First-principles data

Task: estimate the HSE06 hybrid DFT result for In3Ga3N4As2 (space group P3m1).
Answer: N(E) within ~0.4 eV of EF 0.095 states/eV per atom

Q: What does DFT (PBEsol) give for a zirconium atom occupying a niobium lattice site (next to 8 Nb) in Nb₉Mo₇ (space group Pm-3m) (1/18 substitution)?
A: The N(E) within ~0.4 eV of EF is 0.798 states/eV per atom.